{"formula": "4H-silicon carbide", "case": "As–C defect pair (As(Si)–C(i)), 4H polytype, charge 0, spin 1/2, on the hexagonal site of Si, about Cs symmetry, nucleus: C with 4 Si at 1.85 to 1.91 Å, 2.64 Å from the atom with the most spin, mean of 2 alike", "xc": "HSE06", "isotropic ¹³C hyperfine coupling constant [MHz]": 24.8, "¹³C anisotropic hyperfine parameter b (A∥ = a + 2b) [MHz]": 2.72, "∫(ρ↑ − ρ↓) dV over the atom's Voronoi cell [electrons]": 0.025, "N_s↑ − N_s↓ in the atom's PAW sphere [electrons]": 0.004, "p-orbital spin population in the atom's PAW sphere [electrons]": 0.013}